Computed values

Within optB86b-vdW, WTlOI2Br2 (#12) (remark: doubtful: it includes the strain energy of another functional's geometry) is found to have a mixing enthalpy with respect to C2/m WTlOBr4 and C2/m WTlOI4 of 3.720 meV per atom.